DFT results

compound & system & theory & remark & ¹¹⁵In quadrupolar coupling constant C_Q [MHz] \\
\hline
low-density amorphous structure of InGaZnO4 at 5.53 grams per cubic centimetre & In atom (bonded to 4 O; to 5 O without the defect; 2.89 Å from the defect) at interstitial H (charge -1; as a hydroxyl; nearest metals Zn at 2.4 Å, Zn at 2.4 Å, Ga at 2.5 Å, In at 2.9 Å and Ga at 2.9 Å) & LAK on r²SCAN geometries & such values missed their lab check, which had only other elements; a learned potential made the glass; metals trap two of the electrons, and in HSE06 such forms are almost never as stable as charge +1; includes a lasting rearrangement of the glass & 285 \\